crystal; space group; system; theory; surface formation energy [J m⁻²]
HfTe2; P-3m1; (0001) surface; vdW-DF3-opt2; 0.2
Nb4FeP; P4/mcc, tetragonal; (100) face; r²SCAN; 2.1